With TASK, we obtain for O vacancy with added H near the amorphous HfO2/amorphous Al2O3 interface (1.9 Å into the amorphous Al2O3 from interface 1) (remark: one site in one model; the passivant doesn't stay bonded at the defect; the same calculation in HSE06 missed its lab check) an E(+3/+1) − EV, with EV of amorphous HfO2 of 2.29 eV.